First-principles data

The (001) surface plane of stishovite (SiO2) (5.4 Å thick) was studied in HSE06@PBE, where its electron affinity equals 3.2 eV. Measurements on SiO2 (amorphous) find an electron affinity of 0.9 eV (300 K, approximate).
Within PBE, a neutral O vacancy (next to 1 Ti and 2 V) in TiVO4 [Cmmm] (24-atom cell) is found to have an average outward breathing displacement of the defect's nearest neighbours of 0.341 Å and a largest displacement of a host atom of 0.409 Å.